Simulation summary

Calculations on a Ga atom (bonded to 4 O at 1.78 to 1.90 Å) in amorphous InGaZnO4 (cooled at 270 K/ps) (defect-free, quenched sample 5) with r2SCAN with semicore states (remark: such values missed their lab check; a learned potential made the glass) yield a ⁷¹Ga quadrupolar coupling constant C_Q of -23.2 MHz.
Calculations on a surface O atom (bonded to H and Ti; accepting an H bond from O, donating an H bond to O; 0.1 Å below the surface's top heavy atom; O-Ti 1.77 Å; one of 3 alike) of hydroxylated anatase TiO$_{2}$(001) surface (4.7 terminal OH/nm²) with r2SCAN on r2SCAN+rVV10 geometries (remark: the real surface's full reconstruction is left out) yield a Bader atomic charge q(O) in the electronic ground state of -1.21 e, a Bader charge of O with the core hole (hole charge included) of -0.76 e and a spread of the O 1s initial-state shifts across like atoms (highest minus lowest) of 0.16 eV.